crystal	space group	case	functional	remark	result	measured
TiSnS3Se	Pm	at 2 GPa	rVV10	without LO-TO splitting	highest optical phonon frequency at Γ 323 cm^-1	-
Mn3Pt2	P4/mmm	-	PET-OMat-S (machine-learned potential)	not the ground state; without LO-TO splitting	highest optical phonon frequency at Γ 253 cm^-1	-
BaCaSbF	P4/nmm	-	SevenNet-l3i5+D3(BJ) (machine-learned potential)	doubtful: it relaxed to a cell whose proportions differ from the given one's by over 8%	GH 10.39 GPa; modulus of elasticity (Hill average) 28.45 GPa; C11 43.71 GPa; C12 23.59 GPa; C13 34.63 GPa; C33 73.44 GPa	-
Pb3CdS4	R-3m	-	DFT (LDA)	doubtful	me* 0.23 mₑ	-
Na2Ba2BiSb	P-4m2	-	PBE0	without LO-TO splitting	highest optical phonon frequency at Γ 147 cm^-1	-
CaSe3	Aea2	-	DFT-PBEsol	-	volume per atom 24.8 Å^3/atom	-
AgCNS	C2/c	-	DFT-r2SCAN	doubtful: it relaxed to a cell whose proportions differ from the given one's by over 8%	frequency of the lowest Γ-point optical mode (negative values denote imaginary frequencies) 23.17 cm^-1; average high-frequency dielectric constant 4.404; direction-averaged n(0) 2.099	-
ordered Hf0.5Zr0.5VGe	I4mm	-	r²SCAN+SOC	-	volume per atom 16.6 Å^3/atom	-
ordered Cd0.25Zn0.75Se0.25S0.5Te0.25	Cm	-	DFT-PBEsol	-	B0 59 GPa	-
wurtz-stannite Cu2ZnSiS4	-	+2.25% [001] uniaxial strain, lateral dimensions fixed	GW (G0W0 from r²SCAN)	-	calculated band gap Eg 2.16 eV	unstrained Cu2ZnSiS4 (wurtz-stannite, Pmn21): band gap = 2.99 eV (indirect, E perpendicular to c, extrapolated to 0 K)
MgAg2Cu	I4/mmm	-1.2% isotropic strain within the (110) plane	DFT-r2SCAN	-	volume per atom 15.8 Å^3/atom	-
ScInAlN3	P-3m1	-	MS0	-	calculated band gap Eg 1.46 eV	-
HfPdAgCd	F-43m	-	DFT-HSE06	-	C44 63.99 GPa; Voigt-Reuss-Hill Poisson ratio ν_VRH 0.373	-
NbZr2C	Cmcm	+2% isotropic strain within the (010) plane	DFT-r2SCAN	without LO-TO splitting	highest optical phonon frequency at Γ 469 cm^-1	-
ZrMoS4	Pmmn	-	optB88-vdW	-	N(E) within ~0.4 eV of EF 0.597 states/eV per atom	-
Ag7Si	Fm-3m	-	GFN1-xTB (tight binding)	-	longitudinal sound velocity vl (polycrystalline) 3.974 km s⁻¹; speed of sound (shear waves, polycrystal) 1.449 km s⁻¹; elastic Debye temperature θD 185.7 K	-